DFT results

RPBE gives Fe2Co (Fmmm) a N(E) within ~0.2 eV of EF of 0.601 states/eV per atom, an average band velocity magnitude at EF of 4.099 10⁵ m/s, a spin polarization around the Fermi energy of -35.73 % and a largest local magnetic moment (spin contribution) of 2.488 μ_B.
PBE+D3 gives the (010) surface of Cu3Al (P21/m) (6.7 Å film) (remark: doubtful) a N(E) within ~0.2 eV of EF of 0.313 states/eV per atom.